First-principles data

We ran LAK ΔSCF on r2SCAN geometries on an O atom (of a hydroxyl; neighbours Ga at 1.96 Å (which has 4 O), Zn at 2.03 Å (4 O), Zn at 2.32 Å (4 O); H at 0.974 Å; 0.97 Å from the defect) at an O vacancy holding two H (charge +2; as one H on metal and a hydroxyl; the missing O was bonded to 1 Ga and 3 Zn; nearest metals Zn at 1.8 Å, Zn at 1.9 Å, Zn at 2.7 Å, Ga at 3.1 Å and In at 3.4 Å) in amorphous form of InGaZnO₄ (remark: a learned potential made the glass; without the cell's charged background, about 0.2 eV higher per unit of positive charge) and found that its E_B(O 1s) − ⟨E_B(O 1s, defect-free film)⟩ is 2.15 eV.
We ran r2SCAN ΔSCF on r2SCAN+rVV10 geometries on an O atom (bonded to H and C) of intact adsorbed HCOOH on dried amorphous SiO2, with strained, exposed Si and 1.4 free OH per nm² (coverage 0.69 per nm²) (remark: not checked against measurements; one small patch, and a learned potential made the glass; the surface is metastable, as it has a lower form; at best metastable, as a reacted form is lower; less sure, as electrons probably drifted into a level that the hole pulls down) and found that its change in oxygen 1s binding energy from that of oxygen bonded to hydrogen and carbon in HCOOH vapor is 1.85 eV and its final-state (screening) part of the O 1s shift (relative to O bonded to H and C in gaseous HCOOH) is -0.92 eV.
We ran PBEsol ΔSCF on r2SCAN+rVV10 geometries on an O atom (bonded to C and Ti; accepting 2 H bonds from O; one of 4 alike) of intact adsorbed Ti(OiPr)4 on surface-hydroxylated (0001) α-Al₂O₃ (areal density of bridging OH = 15.3 nm⁻²) (surface concentration Γ = 0.73 nm⁻²) (remark: not checked against measurements) and found that its core-level O 1s binding-energy shift (relative to O bonded to C and Ti in gaseous Ti(OiPr)4) is -0.73 eV.
We ran PBEsol ΔSCF on HSE06 geometries on an O atom (bonded to 2 Si at 1.63 to 1.69 Å with an angle of 117°; 3.3 Å from the defect's centre; 0.5 Å into the Si from the interface) at a Si dangling bond (backed by three Si, a model of the Pb1 centre) (charge 0; spin moment 1 μB; 1.0 Å into the Si from the interface) in a stack of SiO₂-on-Si(001) system compressed by 1.5% along both in-plane axes (remark: atoms' shifts narrowly missed their lab check; one small model of the interface; the mean of any spin-split line) and found that its O 1s binding energy shift with respect to the same atom without the defect is -0.03 eV.